DyIr2Be3 (space group P6/mmm) / r2SCAN meta-GGA / density ρ: 11.52 g cm⁻³ / total density of states (TDOS) at E$_{F}$: 0.579 per eV per atom
SnGeBrF3 (space group P21) / r²SCAN+rVV10 / density ρ: 4.36 g cm⁻³ / cohesive energy per atom: 3.87 eV per atom
trigonal barium antimonate (space group P-31m) / r2SCAN meta-GGA / density ρ: 5.56 g cm⁻³ / formation energy with respect to competing phases: -155 meV/atom / cohesive energy per atom: 4.76 eV per atom
BaEuSiO4 (space group Pnma) / r2SCAN meta-GGA / density ρ: 5.80 g cm⁻³ / formation energy with respect to competing phases: 31 meV/atom / cohesive energy per atom: 6.11 eV per atom
monoclinic sodium bromite (space group P2$_{1}$/c) / r2SCAN meta-GGA / density ρ: 3.31 g cm⁻³ / formation energy with respect to competing phases: 331 meV/atom / cohesive energy per atom: 2.61 eV per atom
hexagonal Sn$_{2}$TaMoS$_{4}$ (space group P-6m2) / rev-vdW-DF2 / density ρ: 6.40 g cm⁻³ / formation energy with respect to competing phases: 55 meV/atom / total density of states (TDOS) at E$_{F}$: 0.46 per eV per atom
CsCu4P2 (space group Cmmm) / r2SCAN meta-GGA / density ρ: 5.51 g cm⁻³ / cohesive energy per atom: 3.53 eV per atom / total density of states (TDOS) at E$_{F}$: 0.316 per eV per atom
rhombohedral SrNbN$_{2}$ (space group R-3m) / r2SCAN meta-GGA / density ρ: 6.52 g cm⁻³ / cohesive energy per atom: 5.60 eV per atom / total density of states (TDOS) at E$_{F}$: 0.444 per eV per atom
rutile-type ZrO2 (space group P42/mnm) / r2SCAN meta-GGA / density ρ: 5.30 g cm⁻³ / formation energy with respect to competing phases: 62 meV/atom / cohesive energy per atom: 7.47 eV per atom; vs measured: ZrO2 (baddeleyite, P21/c): density 5.7 g/cm³ (specific gravity); ZrO2 (phase not stated): cohesive energy 7.573 eV per atom (heats of formation)
LaZnAsO (space group R-3m) / r2SCAN meta-GGA / density ρ: 6.29 g cm⁻³ / formation energy with respect to competing phases: 27 meV/atom / cohesive energy per atom: 4.84 eV per atom
orthorhombic bismuth fluoride (space group Cmcm) / rev-vdW-DF2 / density ρ: 8.04 g cm⁻³; vs measured: BiF3 (phase not stated): density 8.25 g/cm³ (293 K)
orthorhombic Zn$_{4}$TiSnO$_{8}$ (space group Pmc2$_{1}$) / r2SCAN meta-GGA / density ρ: 5.89 g cm⁻³ / formation energy with respect to competing phases: 29 meV/atom / cohesive energy per atom: 4.64 eV per atom
rhombohedral Bi$_{2}$TeS$_{2}$ (space group R3m) / r²SCAN+D4 / density ρ: 6.97 g cm⁻³ / formation energy with respect to competing phases: 21 meV/atom
orthorhombic TlAgS (space group Pnma) / r2SCAN meta-GGA / density ρ: 7.84 g cm⁻³ / formation energy with respect to competing phases: 13 meV/atom / cohesive energy per atom: 2.92 eV per atom
tetragonal La$_{2}$Zn (space group I4/mmm) / DFT (PBEsol) / density ρ: 6.83 g cm⁻³ / total density of states (TDOS) at E$_{F}$: 1.19 per eV per atom
L12 Zr$_{3}$Al / r2SCAN meta-GGA / density ρ: 5.95 g cm⁻³ / formation energy with respect to competing phases: -11 meV/atom / cohesive energy per atom: 5.47 eV per atom / total density of states (TDOS) at E$_{F}$: 0.68 per eV per atom; vs measured: density 5.971 g/cm³ (X-ray density)
orthorhombic CsNbTeBr$_{4}$ (space group Imm2) / r2SCAN meta-GGA / density ρ: 4.11 g cm⁻³ / formation energy with respect to competing phases: 79 meV/atom / cohesive energy per atom: 3.31 eV per atom
triclinic HgAlS$_{2}$ (space group P-1) / r²SCAN+rVV10 / density ρ: 5.06 g cm⁻³ / cohesive energy per atom: 3.46 eV per atom
TaNb3 (space group Fm-3m) / r2SCAN meta-GGA / density ρ: 10.58 g cm⁻³ / formation energy with respect to competing phases: 7 meV/atom / cohesive energy per atom: 6.81 eV per atom / total density of states (TDOS) at E$_{F}$: 1.38 per eV per atom
Li2Au (space group Fm-3m) / r2SCAN meta-GGA / density ρ: 6.15 g cm⁻³ / cohesive energy per atom: 2.50 eV per atom / total density of states (TDOS) at E$_{F}$: 0.53 per eV per atom
orthorhombic Tm$_{4}$Pt$_{17}$Al$_{3}$ (space group Pmmm) / r2SCAN meta-GGA / density ρ: 17.62 g cm⁻³ / formation energy with respect to competing phases: -7 meV/atom / total density of states (TDOS) at E$_{F}$: 0.43 per eV per atom
Hf3GeO8 (space group I-42m) / DFT (PBEsol) / density ρ: 9.50 g cm⁻³
monoclinic LiDFP (space group C2/m) / r2SCAN meta-GGA / density ρ: 2.00 g cm⁻³ / formation energy with respect to competing phases: -18 meV/atom / cohesive energy per atom: 4.77 eV per atom
tetragonal La$_{2}$Th (space group I4/mmm) / r2SCAN meta-GGA / density ρ: 7.99 g cm⁻³ / cohesive energy per atom: 4.61 eV per atom / total density of states (TDOS) at E$_{F}$: 0.98 per eV per atom